When Pt on Si's site next to S on Si's site in diamond cubic Si (space group Fd-3m) (charge -1, spin 1/2, about Cs symmetry, nucleus: Si with 4 Si at 2.36 to 2.37 Å, 3.83 Å from the atom with the most spin, mean of 2 alike) is calculated with r²SCAN on HSE06 geometries (remark: this charge is never the stable one), the spin density integrated over the atom's Voronoi cell is 0.043 electrons. When C on Si's site next to vanadium (V, which isn't a vacancy) on Si's site in 4H-SiC (space group P63mc) (4H polytype, charge 0, spin 1/2, on the quasi-cubic site of Si and the quasi-cubic site of Si, about C1 symmetry, nucleus: Si with 4 C at 1.87 to 1.89 Å, 3.14 Å from the atom with the most spin) is calculated with HSE, the spin density integrated over the atom's Voronoi cell is 0.010 electrons, the spin-up minus spin-down s occupation in the atom's PAW sphere is 0.003 electrons and the p-projected spin magnetization within the atom's PAW sphere is 0.006 electrons. When a substitutional Ru atom (Ru_{Ge}) in germanium-I (at the measured lattice, charge -1, spin 1/2, about C3v symmetry, nucleus: Ge with 4 Ge at 2.44 to 2.45 Å, 6.1 Å from the atom with the most spin, mean of 3 alike) is calculated with PBEsol on HSE06 geometries (remark: sensitive to the k-mesh), the spin density integrated over the atom's Voronoi cell is 0.013 electrons. We ran HSE on the vacancy-Si pair (V_{O}–Si_{La}) in A-type lanthana (charge 0, spin 1/2, on the O site with 4 La at a mean 2.39 Å, about Cs symmetry, nucleus: La with 7 O at 2.33 to 2.77 Å, 3.85 Å from the atom with the most spin, mean of 2 alike) (remark: this charge is never the stable one) and found that its spin density integrated over the atom's Voronoi cell is 0.004 electrons, its d-orbital spin population in the atom's PAW sphere is 0.002 electrons and its f-orbital spin population in the atom's PAW sphere is 0.001 electrons. When C on O's site next to Sn on Hf's site in monoclinic HfO2 (space group P21/c) (charge -1, spin 1/2, on the O site with 4 Hf at a mean 2.20 Å, about C1 symmetry, nucleus: Hf with 6 O at 2.03 to 2.28 Å and 1 C at 2.24 Å, 2.24 Å from the atom with the most spin) is calculated with r²SCAN on HSE06 geometries (remark: this charge is never the stable one), the spin density integrated over the atom's Voronoi cell is 0.033 electrons. We ran DD-PBE0 on HSE06 geometries on a Co substitutional on Zr (Co_{Zr}) in monoclinic zirconium dioxide (charge +1, spin 2, about C1 symmetry, nucleus: Co with 6 O at 1.73 to 2.19 Å, part of the defect and with the most spin) (remark: a lower, rearranged state exists; the ground state is unsure) and found that its spin density integrated over the atom's Voronoi cell is 2.538 electrons. When a Ni substitutional on Si (Ni_{Si}) in zinc blende SiGe (an ordered alloy, charge -1, spin 1/2, about Cs symmetry, nucleus: Ge with 1 Ni at 2.35 Å and 3 Si at 2.39 to 2.44 Å, 2.35 Å from the atom with the most spin, mean of 2 alike) is calculated with PBEsol on HSE06 geometries (remark: not the lowest state that a search found; not HSE06's ground state), the spin density integrated over the atom's Voronoi cell is 0.089 electrons. We ran HSE on a Co substitutional on Si (Co_{Si}) in sinoite (disilicon dinitride oxide) (charge -2, spin 3/2, about C1 symmetry, nucleus: Si with 1 O at 1.56 Å and 3 N at 1.74 to 1.75 Å, 3.13 Å from the atom with the most spin) and found that its spin density integrated over the atom's Voronoi cell is 0.008 electrons, its spin-up minus spin-down s occupation in the atom's PAW sphere is 0.002 electrons, its p-projected spin magnetization within the atom's PAW sphere is 0.003 electrons and its d-orbital spin population in the atom's PAW sphere is 0.003 electrons. We ran DD-PBE0 on HSE06 geometries on Fe on Ga's site next to P on N's site in wurtzite GaN (space group P63mc) (charge +1, spin 2, about C3v symmetry, nucleus: P with 1 Fe at 2.22 Å and 3 Ga at 2.26 Å, part of the defect, 2.22 Å from the atom with the most spin) (remark: may be spin-contaminated) and found that its spin density integrated over the atom's Voronoi cell is -0.168 electrons. We ran r²SCAN on HSE06 geometries on the Ga-Ga pair (Ga_{Sn}–Ga_{Sn}) in rutile tin dioxide (charge -1, spin 1/2, about Cs symmetry, nucleus: Sn with 6 O at 2.04 to 2.18 Å, 2.18 Å from the atom with the most spin) and found that its spin density integrated over the atom's Voronoi cell is -0.007 electrons. When the Sc-Al pair (Sc_{Hf}–Al_{Hf}) in HZO (space group Pc, #7) (polar orthorhombic phase, Hf and Zr in alternate (001) planes, charge -1, spin 1/2, about C1 symmetry, nucleus: Sc with 7 O at 2.04 to 2.58 Å, part of the defect, 2.58 Å from the atom with the most spin) is calculated with PBEsol on HSE06 geometries (remark: this charge is never the stable one), the spin density integrated over the atom's Voronoi cell is -0.002 electrons. When the vacancy-Si pair (V_{P}–Si_{In}) in zinc blende indium phosphide (space group F4̄3m, #216) (charge +1, spin 1/2, about Cs symmetry, nucleus: Si with 3 P at 2.28 Å, part of the defect and with the most spin) is calculated with HSE, the spin density integrated over the atom's Voronoi cell is 0.522 electrons, the spin-up minus spin-down s occupation in the atom's PAW sphere is 0.056 electrons and the p-projected spin magnetization within the atom's PAW sphere is 0.158 electrons. When a Re substitutional on Si (Re_{Si}) in β-silicon nitride (charge 0, spin 1/2, about Cs symmetry, nucleus: Si with 4 N at 1.69 to 1.74 Å, 3.03 Å from the atom with the most spin, mean of 2 alike) is calculated with r²SCAN on HSE06 geometries, the spin density integrated over the atom's Voronoi cell is 0.007 electrons. We ran HSE on the vacancy-Si pair (V_{As}–Si_{As}) in zinc blende gallium arsenide (space group F4̄3m, #216) (charge -1, spin 1/2, about C1 symmetry, nucleus: Ga with 3 As at 2.50 to 2.62 Å and 1 Ga at 2.90 Å, 3.58 Å from the atom with the most spin) (remark: this charge is never the stable one) and found that its spin density integrated over the atom's Voronoi cell is 0.044 electrons, its spin-up minus spin-down s occupation in the atom's PAW sphere is 0.014 electrons, its p-projected spin magnetization within the atom's PAW sphere is 0.009 electrons and its d-orbital spin population in the atom's PAW sphere is 0.007 electrons. When P on Si's site next to a vacancy of Zr in ZrSiO4 (space group I41/amd) (charge 0, spin 1/2, about C1 symmetry, nucleus: P with 4 O at 1.50 to 1.57 Å, part of the defect, 3.28 Å from the atom with the most spin) is calculated with r²SCAN on HSE06 geometries (remark: this charge is never the stable one), the spin density integrated over the atom's Voronoi cell is 0.000 electrons. We ran DD-PBE0 on HSE06 geometries on the Si-N pair (Si_{Ge}–N_{O}) in argutite (germania) (charge 0, spin 1/2, about C2v symmetry, nucleus: Si with 5 O at 1.80 to 1.81 Å and 1 N at 1.89 Å, part of the defect, 1.89 Å from the atom with the most spin) and found that its spin density integrated over the atom's Voronoi cell is -0.008 electrons.